First-principles data

A vacant O site in O9Pb3Ti2Zr [No. 8] (site 2a at 0.12 0 0.66) was studied in r2SCAN with HSE06 band edges (remark: further charges may be stable), where its ε(+2/0) − Ev equals 2.71 eV and its Ec − ε(+2/0) equals 0.68 eV. Cs vacancy in cubic perovskite CsCaF3 [Pm-3m] (in the growth that favours it most) was studied in r2SCAN with HSE06 band edges (remark: further charges may be stable), where its formation energy with the Fermi level at midgap equals -1.07 eV.